Computed values

| Compound | Space group | System | Method | Remark | Result |
|---|---|---|---|---|---|
| ZnInGaO$_4$ | R3m | O vacancy, ordered model, O site with 1 Ga and 3 Zn neighbors, q = +2, defect density 1e20 cm⁻³, without phonon-carrier scattering | PBEsol (partly with r2SCAN force constants) + T-matrix and Boltzmann transport | the same calculation in r2SCAN missed its lab check on dopants that give free carriers; the defect's scattering is probably a little low; the real, disordered material conducts heat much less well; a lower structure may have been missed; this charge state may not be the stable one | defect contribution to the mean phonon scattering rate at 0.5 THz 0.063 ns⁻¹; defect contribution to the mean phonon scattering rate at 1 THz 1.0 ns⁻¹; defect contribution to the mean phonon scattering rate at 1.5 THz 5.8 ns⁻¹; defect contribution to the mean phonon scattering rate at 2 THz 55 ns⁻¹ |
| alpha-Al$_2$O$_3$ | R-3c | Se$_{\mathrm{O}}$, 1×10²⁰ cm⁻³ defects in the +4 charge state, Se displaced on relaxation into an interstitial–vacancy-like pair, without phonon–carrier scattering | HSE06 (partly with r2SCAN force constants) + T-matrix and Boltzmann transport | the same calculation in r2SCAN missed its lab check on dopants that give free carriers; the defect's scattering is probably a little low | defect contribution to the mean phonon scattering rate at 2 THz 4.2 ns⁻¹; defect contribution to the mean phonon scattering rate at 3 THz 64 ns⁻¹; defect contribution to the mean phonon scattering rate at 4 THz 190 ns⁻¹; defect contribution to the mean phonon scattering rate at 6 THz 400 ns⁻¹; defect contribution to the mean phonon scattering rate at 8 THz 370 ns⁻¹; defect contribution to the mean phonon scattering rate at 12 THz 310 ns⁻¹ |
| ZnTe | - | Ga$_{\mathrm{Zn}}$, charge state +1, free-carrier scattering neglected, defect concentration 1 × 10²⁰ cm⁻³ | r2SCAN + T-matrix and Boltzmann transport | this method missed its lab check on dopants that give free carriers; the defect's scattering is probably a little low | defect contribution to the mean phonon scattering rate at 0.5 THz 0.018 ns⁻¹; defect contribution to the mean phonon scattering rate at 1 THz 0.36 ns⁻¹; defect contribution to the mean phonon scattering rate at 1.5 THz 4.8 ns⁻¹; defect contribution to the mean phonon scattering rate at 2 THz 7.5 ns⁻¹ |
| zinc-blende BN | - | Zn$_{\mathrm{i}}$, neutral charge state, defect density 1×10²⁰ cm⁻³ | PBEsol (partly with r2SCAN force constants) + T-matrix and Boltzmann transport | the same calculation in r2SCAN missed its lab check; from a small supercell, whose images affect the defect strongly | defect contribution to the mean phonon scattering rate at 3 THz 5.5 ns⁻¹; defect contribution to the mean phonon scattering rate at 4 THz 37 ns⁻¹; defect contribution to the mean phonon scattering rate at 6 THz 660 ns⁻¹; defect contribution to the mean phonon scattering rate at 8 THz 290 ns⁻¹; defect contribution to the mean phonon scattering rate at 12 THz 190 ns⁻¹; defect contribution to the mean phonon scattering rate at 16 THz 210 ns⁻¹ |
| zinc-blende GaAs | F-43m | interstitial Au, charge +1, no free-carrier scattering, 1e20 defects/cm³ | r2SCAN + T-matrix and Boltzmann transport | this method missed its lab check on dopants that give free carriers; the defect's scattering is probably a little low | defect contribution to the mean phonon scattering rate at 0.5 THz 0.22 ns⁻¹; defect contribution to the mean phonon scattering rate at 1 THz 50 ns⁻¹; defect contribution to the mean phonon scattering rate at 1.5 THz 53 ns⁻¹; defect contribution to the mean phonon scattering rate at 2 THz 69 ns⁻¹; defect contribution to the mean phonon scattering rate at 3 THz 72 ns⁻¹; defect contribution to the mean phonon scattering rate at 4 THz 91 ns⁻¹ |
| C | Fd-3m | Cr$_{\mathrm{C}}$, charge state -1, 1 unpaired electron, free-carrier scattering neglected, defect concentration 1 × 10²⁰ cm⁻³ | HSE06 (partly with r2SCAN force constants) + T-matrix and Boltzmann transport | the same calculation in r2SCAN missed its lab check on dopants that give free carriers; leaves out scattering by the defect's spin or reorientation; rough, as its electronic state depends on the k-points | defect contribution to the mean phonon scattering rate at 4 THz 1.2 ns⁻¹; defect contribution to the mean phonon scattering rate at 6 THz 25 ns⁻¹; defect contribution to the mean phonon scattering rate at 8 THz 550 ns⁻¹; defect contribution to the mean phonon scattering rate at 12 THz 67 ns⁻¹; defect contribution to the mean phonon scattering rate at 16 THz 130 ns⁻¹; defect contribution to the mean phonon scattering rate at 24 THz 110 ns⁻¹ |